| Crystal | Space group | Case | Method | Result | lab value |
|---|---|---|---|---|---|
| 1T-iron dichloride | - | -2% (0001) biaxial strain | rev-vdW-DF2 | near-Fermi-level density of states (DOS, window half-width ≈ 0.2 eV) 0.737 states/eV per atom; mean Fermi velocity ⟨vF⟩ 1.630 10⁵ m/s; spin polarisation of the electronic states near the Fermi level -100 %; highest spin magnetic moment among all atomic sites 3.486 Bohr magnetons; ΔE vs. the undeformed cell 5.103 meV/atom; half-trace of the in-plane stress tensor (compression negative) -1.929 GPa | unstrained FeCl2 (rhombohedral, R-3m): ordered moment = 4.5 μB (for Fe, neutron diffraction) |
| NbWS4 | No. 8 | -1.2% (100) biaxial strain | GFN1-xTB (tight binding) | near-Fermi-level density of states (DOS, window half-width ≈ 0.2 eV) 0.678 states/eV per atom; half-trace of the in-plane stress tensor (compression negative) -2.378 GPa | - |
| HfNbO4 | No. 115 | uniaxial strain ε = +2% along [001] | PBEsol | near-Fermi-level density of states (DOS, window half-width ≈ 0.2 eV) 0.653 states/eV per atom; ΔE vs. the undeformed cell 3.308 meV/atom; tension-positive uniaxial stress 5.427 GPa | - |
| ordered PtGe0.25Si0.75 | No. 6 | uniaxial strain ε = -1.6% along [010] | PBEsol | near-Fermi-level density of states (DOS, window half-width ≈ 0.2 eV) 0.247 states/eV per atom | - |
| ZrN | P63/mmc | - | rev-vdW-DF2 | near-Fermi-level density of states (DOS, window half-width ≈ 0.2 eV) 0.269 states/eV per atom | - |
| L11 PtCu | R-3m | - | WC | near-Fermi-level density of states (DOS, window half-width ≈ 0.2 eV) 0.419 states/eV per atom; mean Fermi velocity ⟨vF⟩ 7.483 10⁵ m/s | - |
| Nb4CN3 | No. 65 | under +1.12% shear between [001] and [010] | PBE | near-Fermi-level density of states (DOS, window half-width ≈ 0.2 eV) 0.411 states/eV per atom; ΔE vs. the undeformed cell 0.539 meV/atom; shearing stress (τ) 1.360 GPa | - |
| Fe4RhCo3 | No. 123 | at 9 GPa | optB86b-vdW | near-Fermi-level density of states (DOS, window half-width ≈ 0.2 eV) 0.888 states/eV per atom; spin polarisation of the electronic states near the Fermi level -62.92 %; highest spin magnetic moment among all atomic sites 2.730 Bohr magnetons | - |